DFT results

hybrid DFT (HSE06) run on Rb2AsOF5 [I4mm, no. 107] finished: length of lattice vector a = 5.980 angstrom, c = 9.218 angstrom, ρ = 3.595 g/cc, mean nearest-neighbour distance = 2.042 angstrom, minimum interatomic distance = 1.654 angstrom
HSE12s run on Zn2AgSc(110) [Fm-3m, no. 225], 4.5 Å film (remark: doubtful: it includes the strain energy of another functional's geometry) finished: γ_surf = 1.04 J/m2